1. N6 Rb1 Sc2 Ti3 [P3m1]: r²SCAN compression modulus 187 GPa
2. yttrium metaborate [P63/mmc]: r²SCAN compression modulus 87 GPa